First-principles data

| Compound | Case | Method | Remark | Energy relative to AbbA BaaB stacking [meV per unit cell] | Interlayer spacing between the facing atomic planes [Å] |
|---|---|---|---|---|---|
| bilayer of GaSe-type In2SeTe (Te-In-In-Se from the bottom) on GaSe-type In2SeTe (Se-In-In-Te from the bottom) with its upper layer shifted 7/12 of the cell's long diagonal from AbbA AccA stacking | sites lettered from the bottom, anions in capitals, AbbA BaaB is at 1/3 | r²SCAN+rVV10 | not checked against measurements | 17.85 | 3.520 |
| bilayer of GaSe-type GaInSe2 (Se-Ga-In-Se from the bottom) midway between AbbA BaaB and AbbA CbbC stacking | atomic planes listed from the bottom, A/B/C for anions and a/b/c for cations | rev-vdW-DF2 | not checked against measurements; sensitive to the choice of valence shells | 13.73 | 3.239 |